Simulation summary

Task: estimate the DFT (r2SCAN) result for hexagonal AmPd2Pt3 [P6/mmm].
Answer: magnetic moment per atom 0.00 μB per atom

Q: What does DFT (r2SCAN) give for ZrCoAs [Pnma]?
A: The magnetic moment per atom is 0.00 μB per atom.